{"formula": "MgHf", "sg": "P4/nmm", "xc": "r2SCAN", "elastic shear modulus [GPa]": 40, "Young modulus [GPa]": 99}
{"formula": "NbIrGe", "sg": "Pnma", "case": "cobalt at an interstitial site", "xc": "r2SCAN", "E_bind (single Co interstitial) [eV]": -2.90, "relaxation volume of one Co interstitial [Å^3]": 14.2, "net cell magnetic moment change ΔM for one added Co atom [μB]": 0.00}
{"formula": "ThNi4B", "sg": "P6/mmm", "xc": "r2SCAN", "elastic shear modulus [GPa]": 79, "Young modulus [GPa]": 207}
{"formula": "Ca2TaMoO6", "sg": "P2_1/c", "xc": "HSE06", "calculated minimum direct band gap [eV]": 2.45, "crystallographic density Dx [g/cm^3]": 6.19, "energy relative to competing phases [meV per atom]": 13}
{"formula": "Ti2ZnN", "sg": "P6_3/mmc", "case": "(20-21) slab", "xc": "r2SCAN", "E_surf [J m-2]": 1.9}
{"formula": "Hf2TiN", "sg": "Immm", "case": "carbon at an interstitial site", "xc": "r2SCAN", "E_bind (single C interstitial) [eV]": 1.90, "relaxation volume of one C interstitial [Å^3]": 3.8, "net cell magnetic moment change ΔM for one added C atom [μB]": 0.00}
{"formula": "Bi3SnS6", "sg": "Cmc2_1", "xc": "r2SCAN+rVV10", "crystallographic density Dx [g/cm^3]": 6.18, "energy relative to competing phases [meV per atom]": 97, "cohesion energy [eV atom⁻¹]": 3.33, "electronic DOS g(EF) [per eV per atom]": 0.09}
{"formula": "Li2Zn2TeO6", "sg": "C2/m", "case": "(110) surface", "xc": "r2SCAN", "r2SCAN molecular adsorption energy of H2 [eV]": -0.10}